Within DFT (LDA), BeZnCd2Se4 (P-42m) (remark: doubtful: it includes the strain energy of another functional's geometry) is found to have a BeZn3Se4–BeCd3Se4 mixing energy (P-43m endmembers as reference) of 11.26 meV/atom.